Crystal  Space group  Method  2p-projected electron count per C site in the occupied bands  Carbon 2p band centre (filled states only, valence band top at zero) [eV]  1s-projected electron count per H site in the occupied bands  Hydrogen 1s band centre (filled states only, valence band top at zero) [eV]  2p-projected electron count per N site in the occupied bands  Nitrogen 2p band centre (filled states only, valence band top at zero) [eV]
C₆H₁₀N₄  P2₁/c  r2SCAN+rVV10  2.6  -5.78  0.5  -7.76  4.0  -6.29